Sc3Ir2Cu in P-3m1 by r2SCAN meta-GGA -> width of the photon-energy range with indefinite permittivity 0.00 eV, C*ab 15, L* 76, a* value 0.00, colour coordinate b* 15, minimum principal-axis plasma energy ħω_p,min 4.72 eV